Simulation summary

S substituting for Si at the Σ5 (310)[001] symmetric tilt grain boundary in fluorite CoSi2 (1.12 solute atoms/nm²) was studied in r2SCAN (remark: not checked against measurements; a lower structure may exist), where its segregation energy from the same sort of site in bulk CoSi₂ (negative if bound) at the most stable site equals -1.34 eV.